First-principles data

Q: What does r2SCAN on r2SCAN+rVV10 geometries give for a surface Hf atom (bonded to 6 O, and to O of the adsorbate; 1.1 Å below the adsorbate-free surface's top heavy atom) beside intact adsorbed H2O on HfO$_{2}$(001) (monoclinic, clean surface) (adsorbed at a surface density of 0.95 × 10¹⁴ per cm²) (remark: the surface is metastable, as it has a lower form; at best metastable, as a reacted form is lower)?
A: The Hf Bader charge (ground state) is 2.60 e and the Bader charge of Hf with the core hole (hole charge included) is 2.74 e.